At the HSE06 level, Cd3ZnO4 in P-43m ((110) biaxial strain, ε = -0.5%) shows a density of 6.442 g/cm³, a mean distance to the nearest neighbour of 2.067 Å, a shortest distance from O to its first shell of neighbours of 1.993 Å, a longest distance from O to its first shell of neighbours of 2.191 Å and a strain normal to the (110) plane of 0.571 %.
At the r2SCAN level, VSe in P-6m2 shows a density of 6.996 g/cm³, a mean distance to the nearest neighbour of 2.508 Å, a lattice constant a of 3.311 Å, a lattice constant c of 3.247 Å and a mean distance from the V site to its 6 nearest neighbours of 2.508 Å.
According to r2SCAN, Mo4Ru in I4/m has a density of 10.54 g/cm³, a mean distance to the nearest neighbour of 2.665 Å, a lattice constant a of 6.988 Å, a lattice constant c of 3.127 Å and a mean distance from the Ru site to its 14 nearest neighbours of 2.892 Å.
At the HSE06 level, BaZrV2O8 in P-3m1 shows a density of 3.798 g/cm³, a mean distance to the nearest neighbour of 1.811 Å, a lattice constant a of 5.621 Å, a lattice constant c of 7.325 Å and a mean distance from the Zr site to its 6 nearest neighbours of 2.074 Å.
At the HSE06 level, ScNaTe2 in P-42_1m shows a density of 4.635 g/cm³, a mean distance to the nearest neighbour of 2.897 Å, a lattice constant a of 7.473 Å, a lattice constant c of 4.146 Å and a mean distance from the Na site to its 4 nearest neighbours of 2.954 Å.
At the PBEsol level, LaEr2NC2 in P-3m1 shows a density of 8.983 g/cm³, a mean distance to the nearest neighbour of 2.474 Å, a lattice constant a of 3.522 Å, a lattice constant c of 8.801 Å and a mean distance from the Er site to its 6 nearest neighbours of 2.440 Å.
According to r2SCAN, SrSnSb2O8 in C2/m has a density of 5.250 g/cm³, a mean distance to the nearest neighbour of 1.941 Å, a lattice constant b of 5.934 Å, a lattice constant c of 7.595 Å and a mean distance from the Sb site to its 4 nearest neighbours of 1.882 Å.
At the r2SCAN level, TaTiW6 in P4/mmm shows a density of 17.24 g/cm³, a mean distance to the nearest neighbour of 2.749 Å, a lattice constant a of 4.491 Å, a lattice constant c of 6.358 Å and a mean distance from the Ti site to its 8 nearest neighbours of 2.746 Å.